When CoNaFr2F6 (space group C2/m) is calculated with r2SCAN+U, the mean Bader basin volume (Fr) is 36.0 Å³, the mean Bader basin volume (Na) is 8.2 Å³, the mean Bader basin volume (Co) is 7.2 Å³ and the mean Bader basin volume (F) is 14.9 Å³.
We ran r2SCAN+U on Ti2LaSrO6 (space group I-42m) and found that its mean Bader basin volume (Sr) is 15.4 Å³, its mean Bader basin volume (La) is 17.9 Å³, its mean Bader basin volume (Ti) is 7.0 Å³ and its mean Bader basin volume (O) is 12.3 Å³.
When Mg2InN (space group Cmcm) is calculated with DFT-r2SCAN, the mean Bader basin volume (Mg) is 6.0 Å³, the mean Bader basin volume (In) is 33.8 Å³ and the mean Bader basin volume (N) is 21.3 Å³.
When V2FeCuO7 (space group C2) is calculated with r2SCAN+U, the mean Bader basin volume (Cu) is 11.8 Å³, the mean Bader basin volume (Fe) is 7.6 Å³, the mean Bader basin volume (V) is 7.3 Å³ and the mean Bader basin volume (O) is 14.0 Å³.
When CoY2F8 (space group C2/m) is calculated with r2SCAN+U, the mean Bader basin volume (Y) is 11.9 Å³, the mean Bader basin volume (Co) is 9.1 Å³ and the mean Bader basin volume (F) is 14.0 Å³.
We ran r2SCAN+rVV10 on C10H11ClN3O4P (space group P-1) and found that its mean Bader basin volume (C) is 9.9 Å³, its mean Bader basin volume (H) is 5.8 Å³, its mean Bader basin volume (P) is 3.0 Å³, its mean Bader basin volume (O) is 16.0 Å³, its mean Bader basin volume (N) is 14.6 Å³ and its mean Bader basin volume (Cl) is 31.2 Å³.
When Ag2LiNaI4 (space group I-4) is calculated with r2SCAN+rVV10, the mean Bader basin volume (Na) is 11.0 Å³, the mean Bader basin volume (Li) is 4.1 Å³, the mean Bader basin volume (Ag) is 25.8 Å³ and the mean Bader basin volume (I) is 53.9 Å³.
We ran DFT-r2SCAN on GaCoSm3S7 (space group P63) and found that its mean Bader basin volume (Sm) is 17.5 Å³, its mean Bader basin volume (Co) is 10.7 Å³, its mean Bader basin volume (Ga) is 11.6 Å³ and its mean Bader basin volume (S) is 25.8 Å³.
When InPd2Li (space group I4/mmm) is calculated with DFT-r2SCAN, the mean Bader basin volume (Li) is 3.2 Å³, the mean Bader basin volume (Pd) is 20.8 Å³ and the mean Bader basin volume (In) is 17.1 Å³.
When Al6Cu6Hf (space group Immm) is calculated with DFT-r2SCAN, the mean Bader basin volume (Hf) is 15.9 Å³, the mean Bader basin volume (Cu) is 16.3 Å³ and the mean Bader basin volume (Al) is 10.8 Å³.
We ran DFT-r2SCAN on Sn3ZnHf5 (space group P63/mcm) and found that its mean Bader basin volume (Hf) is 16.6 Å³, its mean Bader basin volume (Zn) is 18.8 Å³ and its mean Bader basin volume (Sn) is 27.6 Å³.
We ran DFT-r2SCAN on Zn12NbHf3 (space group P4/mmm) and found that its mean Bader basin volume (Hf) is 14.8 Å³, its mean Bader basin volume (Nb) is 15.8 Å³ and its mean Bader basin volume (Zn) is 15.9 Å³.
When BaAu2AlGe (space group P4/nmm) is calculated with DFT-r2SCAN, the mean Bader basin volume (Ba) is 25.1 Å³, the mean Bader basin volume (Au) is 29.0 Å³, the mean Bader basin volume (Al) is 10.5 Å³ and the mean Bader basin volume (Ge) is 19.6 Å³.
When CrSc2F8 (space group C2/m) is calculated with r2SCAN+U, the mean Bader basin volume (Sc) is 8.1 Å³, the mean Bader basin volume (Cr) is 10.9 Å³ and the mean Bader basin volume (F) is 14.1 Å³.
We ran DFT-r2SCAN on Ca2Pd4SnSi3 (space group P-4m2) and found that its mean Bader basin volume (Ca) is 13.6 Å³, its mean Bader basin volume (Pd) is 21.8 Å³, its mean Bader basin volume (Sn) is 20.6 Å³ and its mean Bader basin volume (Si) is 16.9 Å³.
We ran DFT-r2SCAN on La3PtAg (space group P-1) and found that its mean Bader basin volume (La) is 27.1 Å³, its mean Bader basin volume (Pt) is 31.6 Å³ and its mean Bader basin volume (Ag) is 33.6 Å³.